Task: estimate the r2SCAN+rVV10 result for dicarbonyl(cyclopentadienyl)cobalt adsorbed on amorphous Si3N4 with 4.3×10¹⁴ cm⁻² NH2 and 4.3×10¹⁴ cm⁻² NH (1.16 nm² cell) (remark: one patch of a glass that a learned potential made; the slab has a lower form).
Answer: d_min(Co_molecule–H_surface) 2.69 angstrom and total Bader charge of the adsorbed molecule -0.01 e